Simulation summary

According to r²SCAN+rVV10, a parallel bilayer of boron phosphide on MoS2 sliding from AbA Bc to AbA Ca stacking (sites lettered from the bottom, anions in capitals, strained to a common lattice) (remark: not checked against measurements) has a lattice parameter a of 3.185 Å, an isotropic in-plane strain imposed on the MoS2 layer of 0.45 %, a biaxial strain of the boron phosphide layer of -0.41 % and an interlayer binding energy (in AbA Bc stacking) of 20.28 meV/Å².
At the LDA level, a 4-layer stack of MoSe2 in AbA BcB CaC AbA stacking (sites lettered from the bottom, anions in capitals) (remark: not checked against measurements) shows an a (fixed at the monolayer value) of 3.244 Å, a potential step ΔV (upper minus lower vacuum) of -208.0 mV and an out-of-plane dipole moment per unit area P_2D (positive upward) of -1.842 pC/m.
At the optB86b-vdW level, 4-layer WSe2 with AbA CaC BcB CbC stacking (sites lettered from the bottom, anions in capitals) (remark: not checked against measurements) shows an a (fixed at the monolayer value) of 3.297 Å, a binding energy per interface between layers of 25.00 meV Å⁻², a potential step ΔV (upper minus lower vacuum) of 101.2 mV and an out-of-plane dipole moment per unit area P_2D (positive upward) of 0.896 pC/m.
At the r²SCAN+rVV10 level, a 6-layer stack of H-MoTe2 in AbA BcB AbA BcB AbA BcB stacking (sites lettered from the bottom, anions in capitals) shows an a (fixed at the monolayer value) of 3.536 Å.
At the LDA level, a stack of α-In2Se3-type In2S3 (fourfold side down), α-In2Se3-type In2S3 (fourfold side down) and α-In2Se3-type In2S3 (fourfold side up) (bottom to top) in AbBcA BaAcB AcBbA stacking (sites lettered from the bottom, anions in capitals) (remark: not checked against measurements) shows an a (fixed at the monolayer value) of 3.824 Å.
According to rev-vdW-DF2, a stack of MoS2, WS2 and WS2 (bottom to top) in AbA BcB CbC stacking (sites lettered from the bottom, anions in capitals, strained to a common lattice) (remark: not checked against measurements) has a lattice parameter a of 3.168 Å, a binding energy per interface between layers of 22.60 meV Å⁻², a potential step ΔV (upper minus lower vacuum) of -25.6 mV and an out-of-plane dipole moment per unit area P_2D (positive upward) of -0.227 pC/m.
At the LDA level, a parallel bilayer of ZrSe2 on GaSe sliding from AbbA BcA to AbbA CaB stacking (sites lettered from the bottom, anions in capitals, strained to a common lattice) (remark: not checked against measurements) shows a lattice parameter a of 3.708 Å, a change in electrostatic potential difference across the slab (vacuum above minus vacuum below) of 158.2 mV, a switchable 2D polarisation (half the magnitude of the change in vertical dipole per unit area) of 0.700 pC/m, a sliding barrier (out of AbbA BcA stacking) of 28.83 meV per unit cell, a sliding barrier per area (out of AbbA BcA stacking) of 2.422 meV/Å² and a sliding barrier (out of AbbA CaB stacking) of 4.20 meV per unit cell.
At the r²SCAN+rVV10 level, a 5-layer stack of WS2 in AbA CaC BcB AbA BaB stacking (sites lettered from the bottom, anions in capitals) shows an a (fixed at the monolayer value) of 3.173 Å.